Calculated properties

BrClO6Tl2 (space group R3m) | WC (remark: doubtful: it includes the strain energy of another functional's geometry) | ΔE_mix vs. R3m TlO3Cl and R3m TlO3Br: 5.448 meV/atom